one-layer AgAlP₂Se₆ sheet adopting the CuInP₂S₆ structure, upward-pointing dipole, relaxed from a polar starting structure
functional: LDA
remark: the same calculation in r2SCAN+rVV10 missed its lab check; it has no polar well
height of the mobile cation above the layer's middle: 0.000 angstrom